optB86b-vdW on r²SCAN geometries run on hexagonal TaSi₂ in No. 180, vacancy-assisted Ni migration, replacing silicon, with a silicon-site vacancy as its partner (remark: the same calculation in r2SCAN missed its lab check) finished: activation energy of diffusion at a fixed vacancy concentration = 1.18 eV
r²SCAN run on NbB2 in P6/mmm, Cu migration by the vacancy mechanism, on Nb's site, paired with a vacancy of Nb (remark: this method missed its lab check; the ideal crystal is unstable in this method) finished: activation energy of diffusion at a fixed vacancy concentration = 4.98 eV
r²SCAN run on orthorhombic TiSi₂ in No. 70, vacancy-assisted Ge migration, substituting for Si, as a complex with a vacant Si site, axes ordered a < b < c (remark: this method missed its lab check) finished: activation energy of diffusion at a fixed vacancy concentration = 0.41 eV
RPBE on r²SCAN geometries run on cubic TiN in No. 225, vacancy-assisted Mn migration, replacing nitrogen, with a nitrogen-site vacancy as its partner (remark: the same calculation in r2SCAN missed its lab check) finished: activation energy of diffusion at a fixed vacancy concentration = 2.00 eV